Computed values

## Cr₃PtP₄ [Pm]
r²SCAN results
mean atoms-in-molecules (AIM) basin volume for Cr: 9.6 Å3
mean atoms-in-molecules (AIM) basin volume for Pt: 17.3 Å3
mean atoms-in-molecules (AIM) basin volume for P: 16.4 Å3